Simulation summary

hybrid DFT (HSE06) predicts that the (100) surface of Cs2OsO2Cl4 (I4/mmm) (10.8 Å film) has a mean distance to the nearest neighbour of 2.409 Å, a distance between the film's outermost nuclei of 10.48 Å and a shortest distance between two atoms of 1.720 Å.
DFT (r2SCAN) predicts that the (100) surface plane of ScB4 (P4/mbm, #127) (thickness t = 6.9 Å) has a mean distance to the nearest neighbour of 1.804 Å, a distance between the film's outermost nuclei of 5.976 Å and a shortest distance between two atoms of 1.578 Å.